amorphous InGaZnO4 quenched at 270 K/ps, O atom (neighbours Ga at 1.88 Å (which has 3 O), Zn at 2.05 Å (5 O), Zn at 2.10 Å (4 O), In at 2.17 Å (6 O); 2.9 Å from the defect) at an O vacancy (charge +1; the missing O was bonded to 1 In, 1 Ga and 2 Zn; nearest metals Ga at 1.6 Å, Zn at 2.1 Å, In at 2.3 Å, Zn at 2.7 Å and Ga at 3.4 Å) / HSE06 on r2SCAN geometries (remark: a learned potential made the glass; the structure isn't a minimum in HSE06; this form is never the stable one in HSE06) / integrated s spin density within the atom's PAW sphere 0.004 electrons / p component of the local spin magnetization in the PAW sphere 0.061 electrons
a-In–Ga–Zn–O with cation ratio In:Ga:Zn = 1:1:2, In atom (neighbours O at 2.09, 2.15, 2.18, 2.25 and 2.28 Å; nearest metal Zn at 2.80 Å; 2.13 Å from the defect) at an O vacancy (charge +1; the missing O was bonded to 1 In, 1 Ga and 2 Zn; nearest metals Ga at 1.9 Å, Zn at 1.9 Å, In at 2.1 Å, Zn at 2.4 Å and In at 3.3 Å) / r²SCAN (remark: a learned potential made the glass; it may ionize in a larger cell; this form is never the stable one in HSE06) / integrated s spin density within the atom's PAW sphere 0.007 electrons / p component of the local spin magnetization in the PAW sphere 0.010 electrons / d contribution to the atomic spin moment inside the PAW sphere 0.007 electrons
amorphous Ga-Zn-O with Ga:Zn = 2:1, Zn atom (neighbours O at 1.94, 1.98, 2.05, 2.22 and 2.27 Å; nearest metal Ga at 3.12 Å; 3.34 Å from the defect) at an O vacancy holding one H (charge 0; as H on metal; the missing O was bonded to 2 Ga and 1 Zn; nearest metals Ga at 1.6 Å, Ga at 1.8 Å, Zn at 2.1 Å, Ga at 3.2 Å and Ga at 3.3 Å) / r²SCAN (remark: a learned potential made the glass; this form is never the stable one in HSE06) / integrated s spin density within the atom's PAW sphere 0.003 electrons / p component of the local spin magnetization in the PAW sphere 0.003 electrons / d contribution to the atomic spin moment inside the PAW sphere 0.005 electrons
amorphous In-Ga-Zn oxide (In:Ga:Zn = 5:1:3), Zn atom (neighbours O at 1.89, 1.90 and 1.91 Å; nearest metal In at 3.15 Å; 2.27 Å from the defect) at an O vacancy (charge +1; the missing O was bonded to 2 In, 1 Ga and 1 Zn; nearest metals In at 2.1 Å, Zn at 2.3 Å, In at 2.6 Å, In at 3.2 Å and Ga at 3.2 Å) / LAK on r2SCAN geometries (remark: a learned potential made the glass; it may ionize in a larger cell; this form is never the stable one in HSE06) / integrated s spin density within the atom's PAW sphere 0.004 electrons / p component of the local spin magnetization in the PAW sphere 0.010 electrons / d contribution to the atomic spin moment inside the PAW sphere 0.013 electrons
a-In–Ga–Zn–O with cation ratio In:Ga:Zn = 1:4:1, Ga atom (neighbours O at 1.87, 1.88, 1.97 and 2.00 Å; nearest metal Ga at 2.94 Å; 4.05 Å from the defect) with the most spin in its sphere at an O vacancy holding one H (charge 0; as H on metal; the missing O was bonded to 1 In, 2 Ga and 1 Zn; nearest metals Ga at 1.8 Å, Zn at 2.1 Å, In at 2.3 Å, Ga at 2.5 Å and Ga at 3.5 Å) / HSE06 on r2SCAN geometries (remark: a learned potential made the glass; it may ionize in a larger cell; this form is never the stable one in HSE06) / integrated s spin density within the atom's PAW sphere 0.130 electrons / p component of the local spin magnetization in the PAW sphere 0.090 electrons / d contribution to the atomic spin moment inside the PAW sphere 0.008 electrons
amorphous In-Zn-O with In:Zn = 1:1, In atom (neighbours O at 2.11, 2.16, 2.16, 2.22, 2.26 and 2.28 Å; nearest metal Zn at 2.97 Å; 5.42 Å from the defect) at an O vacancy (charge +1; the missing O was bonded to 1 In and 2 Zn; nearest metals Zn at 1.7 Å, Zn at 2.0 Å, In at 2.4 Å, In at 3.4 Å and Zn at 3.6 Å) / r²SCAN (remark: a learned potential made the glass; the structure isn't a minimum in HSE06; it may ionize in a larger cell; this form is never the stable one in HSE06) / integrated s spin density within the atom's PAW sphere 0.002 electrons / p component of the local spin magnetization in the PAW sphere 0.001 electrons / d contribution to the atomic spin moment inside the PAW sphere 0.000 electrons
amorphous Ga-Zn-O with Ga:Zn = 5:1, Ga atom (neighbours O at 1.81, 1.84 and 1.85 Å; H at 1.59 Å; nearest metal Ga at 3.06 Å; 1.59 Å from the defect) at an O vacancy holding one H (charge 0; as H on metal; the missing O was bonded to 3 Ga and 1 Zn; nearest metals Ga at 1.6 Å, Ga at 1.9 Å, Ga at 2.3 Å, Zn at 2.7 Å and Ga at 3.4 Å) / r²SCAN (remark: a learned potential made the glass; this form is never the stable one in HSE06) / integrated s spin density within the atom's PAW sphere 0.025 electrons / p component of the local spin magnetization in the PAW sphere 0.032 electrons / d contribution to the atomic spin moment inside the PAW sphere 0.005 electrons
a-In–Ga–Zn–O with cation ratio In:Ga:Zn = 3:1:1, In atom (neighbours O at 2.07, 2.07, 2.16, 2.19 and 2.37 Å; nearest metal In at 3.31 Å; 2.62 Å from the defect) at an O vacancy (charge +1; the missing O was bonded to 4 In; nearest metals In at 2.1 Å, In at 2.2 Å, In at 2.6 Å, In at 2.6 Å and In at 3.7 Å) / HSE06 on r2SCAN geometries (remark: a learned potential made the glass; it may ionize in a larger cell; this form is never the stable one in HSE06) / integrated s spin density within the atom's PAW sphere 0.005 electrons / p component of the local spin magnetization in the PAW sphere 0.001 electrons / d contribution to the atomic spin moment inside the PAW sphere 0.001 electrons
a-In–Ga–Zn–O with cation ratio In:Ga:Zn = 4:1:1, O atom (neighbours Zn at 1.97 Å (which has 4 O), In at 2.09 Å (5 O), In at 2.09 Å (3 O); 3.5 Å from the defect) at an O vacancy holding one H (charge 0; as H on metal; the missing O was bonded to 1 In and 2 Ga; nearest metals In at 1.9 Å, Zn at 2.0 Å, In at 2.4 Å, In at 2.5 Å and Ga at 3.4 Å) / LAK on r2SCAN geometries (remark: a learned potential made the glass; the structure isn't a minimum in HSE06; this form is never the stable one in HSE06) / integrated s spin density within the atom's PAW sphere 0.004 electrons / p component of the local spin magnetization in the PAW sphere 0.065 electrons
amorphous In-Zn-O with In:Zn = 2:1, In atom (neighbours O at 2.08, 2.14, 2.15, 2.16, 2.19 and 2.54 Å; nearest metal In at 3.07 Å; 5.44 Å from the defect) at an O vacancy (charge +1; the missing O was bonded to 4 In; nearest metals In at 2.0 Å, In at 2.3 Å, In at 2.4 Å, In at 2.8 Å and Zn at 3.7 Å) / r²SCAN (remark: a learned potential made the glass; the structure isn't a minimum in HSE06; it may ionize in a larger cell; this form is never the stable one in HSE06) / integrated s spin density within the atom's PAW sphere 0.002 electrons / p component of the local spin magnetization in the PAW sphere 0.001 electrons / d contribution to the atomic spin moment inside the PAW sphere 0.001 electrons
a-In–Ga–Zn–O with cation ratio In:Ga:Zn = 2:1:1, In atom (neighbours O at 2.11, 2.12, 2.17, 2.20 and 2.21 Å; nearest metal Ga at 3.10 Å; 4.76 Å from the defect) at an O vacancy holding one H (charge 0; as H on metal; the missing O was bonded to 1 In, 1 Ga and 1 Zn; nearest metals Zn at 2.0 Å, Ga at 2.2 Å, In at 2.2 Å, Ga at 3.0 Å and Zn at 3.5 Å) / r²SCAN (remark: a learned potential made the glass; the structure isn't a minimum in HSE06; it may ionize in a larger cell; this form is never the stable one in HSE06) / integrated s spin density within the atom's PAW sphere 0.004 electrons / p component of the local spin magnetization in the PAW sphere 0.006 electrons / d contribution to the atomic spin moment inside the PAW sphere 0.005 electrons
a-In–Ga–Zn–O with cation ratio In:Ga:Zn = 2:1:3, O atom (neighbours Zn at 1.98 Å (which has 3 O), In at 2.09 Å (5 O), In at 2.16 Å (6 O), In at 2.23 Å (4 O); 2.53 Å from the defect) at an O vacancy holding one H (charge 0; as H on metal; the missing O was bonded to 2 In and 2 Zn; nearest metals Zn at 1.9 Å, In at 2.0 Å, Zn at 2.0 Å, In at 2.5 Å and In at 3.5 Å) / r²SCAN (remark: a learned potential made the glass; it may ionize in a larger cell; this form is never the stable one in HSE06) / integrated s spin density within the atom's PAW sphere 0.005 electrons / p component of the local spin magnetization in the PAW sphere 0.041 electrons
amorphous In-Zn oxide (In:Zn = 1:2), In atom (neighbours O at 2.10, 2.16, 2.20 and 2.37 Å; nearest metal Zn at 2.94 Å; 1.84 Å from the defect) with the most spin in its sphere at an O vacancy (charge +1; the missing O was bonded to 2 In and 2 Zn; nearest metals In at 1.8 Å, Zn at 2.0 Å, In at 2.6 Å, Zn at 3.0 Å and Zn at 3.0 Å) / r²SCAN (remark: a learned potential made the glass; this form is never the stable one in HSE06) / integrated s spin density within the atom's PAW sphere 0.087 electrons / p component of the local spin magnetization in the PAW sphere 0.075 electrons / d contribution to the atomic spin moment inside the PAW sphere 0.008 electrons
amorphous In-Zn oxide (In:Zn = 1:3), Zn atom (neighbours O at 1.91, 1.94 and 1.96 Å; nearest metal Zn at 2.97 Å; 2.37 Å from the defect) at an O vacancy (charge +1; the missing O was bonded to 4 Zn; nearest metals Zn at 1.9 Å, Zn at 2.1 Å, Zn at 2.3 Å, Zn at 2.4 Å and Zn at 3.4 Å) / r²SCAN (remark: a learned potential made the glass; the structure isn't a minimum in HSE06; it may ionize in a larger cell; this form is never the stable one in HSE06) / integrated s spin density within the atom's PAW sphere 0.004 electrons / p component of the local spin magnetization in the PAW sphere 0.006 electrons / d contribution to the atomic spin moment inside the PAW sphere 0.007 electrons
amorphous Ga-Zn-O with Ga:Zn = 1:2, O atom (neighbours Ga at 1.83 Å (which has 4 O), Ga at 1.87 Å (3 O), Zn at 2.07 Å (5 O); 3.2 Å from the defect) at an O vacancy (charge +1; the missing O was bonded to 2 Ga and 2 Zn; nearest metals Zn at 1.7 Å, Ga at 1.8 Å, Ga at 2.2 Å, Zn at 2.9 Å and Ga at 3.6 Å) / LAK on r2SCAN geometries (remark: a learned potential made the glass; this form is never the stable one in HSE06) / integrated s spin density within the atom's PAW sphere 0.005 electrons / p component of the local spin magnetization in the PAW sphere 0.065 electrons
amorphous In-Ga-O with In:Ga = 2:1, O atom (neighbours Ga at 2.01 Å (which has 4 O), In at 2.08 Å (5 O), In at 2.22 Å (6 O), In at 2.31 Å (6 O); 3.12 Å from the defect) at an O vacancy (charge +1; the missing O was bonded to 2 In and 1 Ga; nearest metals Ga at 1.9 Å, In at 2.0 Å, In at 2.7 Å, In at 3.3 Å and In at 3.5 Å) / r²SCAN (remark: a learned potential made the glass; it may ionize in a larger cell; this form is never the stable one in HSE06) / integrated s spin density within the atom's PAW sphere 0.005 electrons / p component of the local spin magnetization in the PAW sphere 0.047 electrons